Within r2SCAN, LaCs<sub>2</sub>F<sub>5</sub> (Pnma) (anion: F, per: gas, start: crystal) is found to have a reaction energy for HF release by water vapor of 0.95 eV per HF.